crystal	space group	functional	ideal switching field [MV/cm]
Gd1 I6 K2 Tl1	C2	a switching path (energies and Berry phases in r2SCAN+rVV10)	239.9
stannite Cu2ZnSiTe4	-	a symmetry test for polarity (on r2SCAN+rVV10's structure)	0
Bi1 O3 Tl1	R3c	a switching path (energies and Berry phases in r2SCAN)	41.9
Sr4Bi2O	I4mm	a switching path (energies and Berry phases in r2SCAN)	0.8